Compound	Symmetry	Theory	ΔH_mix relative to TaO2F (Imma) and NbO2F (Imma) [meV per atom]
NbTa3O8F4	Pmm2	DFT-r2SCAN	-0.692